First-principles data

When HfRuPtSi2 (I-4m2) is calculated with DFT (LDA), the density of states within about 0.2 eV of the Fermi energy is 0.365 states/eV per atom. When Y4SbAsSe2 (P2/m, monoclinic) is calculated with r²SCAN+SOC, the density of states within about 0.4 eV of the Fermi energy is 0.336 states/eV per atom. We ran DFT-PBEsol on a (010) slab of CsThS2F (P21/m, monoclinic) (thickness t = 4.2 Å) and found that its calculated band gap E_g is 2.60 eV. When CuAs2Se (P3m1, trigonal) is calculated with HSE06+D3(BJ), the density of states within about 0.2 eV of the Fermi energy is 0.320 states/eV per atom and the ⟨v_F⟩ is 6.716 10⁵ m/s. When the point defect Sb_S (site 3 of 3) in WMoS3Se (Pmc21, orthorhombic) (substituted fraction x = 1/12) is calculated with DFT-r2SCAN (remark: doubtful: it includes the strain energy of another functional's geometry), the substitutional energy is 2.60 eV. We ran PET-OMAD-S (machine-learned potential) on LaYAgCu (F-43m, cubic) and found that its lowest zone-center optical phonon frequency (negative if imaginary) is 67.36 cm-1. We ran DFT-PBEsol on the point defect Sb_Se (site 1 of 6) in a sheet of WMo4S4Se6 (substituted fraction x = 1/12) and found that its substitutional energy is 2.05 eV. We ran DFT-HSE06 on a (010) slab of V5Ru6Si (Cmmm, orthorhombic) (thickness t = 12.7 Å) and found that its density of states within about 0.2 eV of the Fermi energy is 0.666 states/eV per atom. When a sheet of YHSe2 (P21/m, monoclinic) (1L nanosheet) is calculated with vdW-DF2, the cleavage energy is 0.25 J m-2. We ran DFT-PBEsol on a (100) slab of Fe2ZnAl (I-4m2, tetragonal) (thickness t = 5.4 Å) and found that its calculated band gap E_g is 0.00 eV. When the (11-20) surface of CaNbB4 (P6/mmm) (9.3 Å film) is calculated with HSE12s (remark: doubtful: it includes the strain energy of another functional's geometry), the surface energy γ is 2.66 J m-2. We ran r²SCAN+D3(BJ)-ATM on a neutral O interstitial in MgY2Sn9 (P4/mmm) (24-atom cell) and found that its density of states within about 0.4 eV of the Fermi energy is 0.421 states/eV per atom. When a neutral N interstitial in Au4InP10 (R3m) (30-atom cell) is calculated with DFT-PBEsol, the density of states within about 0.4 eV of the Fermi energy is 0.232 states/eV per atom. We ran DFT-PBEsol on Mn3FeCo10 (Pm) and found that its volume per atom is 10.3 Å³ per atom. When the point defect V_Mg^{0} (site 1 of 5) in Mg13Co (C2/m, monoclinic) (supercell size: 28 atoms, chemical potential limit: Mg-rich) is calculated with DFT (LDA) (remark: doubtful: it includes the strain energy of another functional's geometry), the formation enthalpy is 0.99 eV. We ran DFT-r2SCAN on the point defect V_Pt^{0} (9-fold site) in LaPt3Sb (I4mm, tetragonal) (25-site supercell) and found that its average outward displacement of the defect's nearest neighbors is -0.068 Å and its largest displacement of a host atom is 0.112 Å. We ran HISS on Ta7VC8 (P-1, triclinic) and found that its density of states within about 0.4 eV of the Fermi energy is 0.260 states/eV per atom. When MgAu4Zn2Al (R-3m, rhombohedral) is calculated with DFT-PBEsol, the density of states within about 0.2 eV of the Fermi energy is 0.251 states/eV per atom. We ran DFT-PBEsol on a (100) film of V5Mo2 (about 9 Å thick ({332} on the underlying cubic axes), with Nb for the outermost V) and found that its calculated band gap E_g is 0.00 eV. We ran DFT-r2SCAN on Pt7Ni2 (P-31m) and found that its density of states within about 0.4 eV of the Fermi energy is 0.904 states/eV per atom, its near-E_F spin polarization is -28.24 % and its maximum spin magnetic moment on a single atom is 1.236 μB. When the point defect Nb_W^{0} (site 2 of 2) in NbW2MoSe8 (Cm, monoclinic) (24-atom cell, μ_i = μ_i(pure element)) is calculated with MACE-MPA-0 (machine-learned potential) (remark: doubtful: it includes the strain energy of another functional's geometry), the formation enthalpy is -0.83 eV. When a (110) slab of IrGaGe2 (Cmcm, orthorhombic) (thickness t = 3.6 Å) is calculated with HSEsol, the calculated band gap E_g is 0.00 eV. When a (11-20) slab of MnFe2Co (P-6m2, hexagonal) (thickness t = 4.9 Å) is calculated with DFT-PBEsol, the net spin moment is 2.28 Bohr magnetons per atom. When a neutral Sn-on-Ca antisite in Ca6Sn2O (P-3m1) (27-atom cell, from the pure elements) is calculated with DFT-r2SCAN, the formation enthalpy is 0.61 eV. We ran DFT-HSE06 on the (010) surface of HfTi7N4 (Imm2) (6.9 Å film) and found that its E_vac − E_F is 3.57 eV. We ran mBEEF on tetragonal Pt3Al (P4/mbm, tetragonal) and found that its density of states within about 0.4 eV of the Fermi energy is 0.521 states/eV per atom. When a (100) slab of Ti4MoC4 (I4/m, tetragonal) (thickness t = 10.1 Å) is calculated with r²SCAN+SOC (remark: doubtful: it includes the strain energy of another functional's geometry), the surface energy γ is 2.64 J m-2. When the point defect Cl_S in Cu2ZnSiS2Se2 (C2, monoclinic) (dopant: Cl, 25%) is calculated with TASK, the calculated width of the largest electronic gap close to E_F is 0.911 eV and the calculated energy separation between the highest filled and lowest empty states is 0.911 eV. We ran DFT-r2SCAN on the (010) surface of Sr2Ir2CuSi3 (Amm2) (6.3 Å film) and found that its density of states within about 0.2 eV of the Fermi energy is 0.553 states/eV per atom. We ran mBEEF on the point defect Nb_Mo^{0} (site 3 of 3) in Nb6Mo5Pt (C2/m, monoclinic) (24-site supercell) and found that its density of states within about 0.4 eV of the Fermi energy is 0.598 states/eV per atom. We ran DFT-HSE06 on the point defect Lu_Cd in NaCl-type CdS (dopant: Lu, 6.25%) and found that its calculated width of the largest electronic gap close to E_F is 1.210 eV and its calculated energy separation between the highest filled and lowest empty states is 0.000 eV. When undoped CdS (β) is measured, the band gap is 2.5 eV (single crystal). When a sheet of ZrSe2Cl2 (C2/m) (1 layer) is calculated with rev-vdW-DF2, the ionisation energy is 6.10 eV.